Simulation summary

At the DFT-r2SCAN level, In₃GaAsSb₃ (space group Pmm2) shows a cell volume per atom of 32.0 Å^3/atom.
At the RPBE level, indium gallium aluminum phosphide (InGa₂Al₂P₅) (space group R3m) shows a hole effective mass m_h* harmonically averaged over directions of 0.332 m_0.
At the DFT-PBEsol level, Fe₆Co₅Ni intermetallic (space group Pmmm) shows a net magnetization of 2.14 μB per atom.
According to SevenNet-l3i5 (machine-learned potential), Mo₂Al intermetallic (space group Fm3̄m) has a min. optical phonon freq. at Γ (imag. as negative) of -88.73 cm⁻¹.
According to PBE+D3(BJ), In₃GaSe₂S₂ (space group P3m1) (-2% (0001) biaxial strain) has a strain perpendicular to the (0001) plane of 1.185 %.
According to DFT-PBEsol, TiNi₃ intermetallic (space group Pm3̄m) (at the lattice parameters of TiPt₃) has a DOS near E_F (about ±0.2 eV) of 1.194 states/eV per atom, a ⟨v_F⟩ of 1.050 10⁵ m/s, a Voigt–Reuss–Hill shear modulus of 42.89 GPa, a Young's modulus (Voigt–Reuss–Hill average) of 95.82 GPa, an elastic tensor component C11 of 93.66 GPa and an elastic tensor component C12 of 15.75 GPa.
At the WC level, a sheet of HgSiCSe (+3% biaxial strain in its plane) shows a DOS near E_F (about ±0.2 eV) of 0.391 states/eV per atom.
At the DFT-r2SCAN level, magnesium titanium cobalt carbide (MgTiCo₆C₂) (space group P4/mmm) shows a cell volume per atom of 10.4 Å^3/atom.